DFT results

The point defect Ti_Sb (6-fold site) in a sheet of Bi2S3Sb2Te3 (1 in every 4 substituted) was studied in WC, where its largest atomic spin magnetic moment equals 0.577 μB.
As2BIn(11-20) [R3m] (7.6 Å thick film) was studied in DFT (PBEsol), where its calculated E_gap equals 0.5 eV.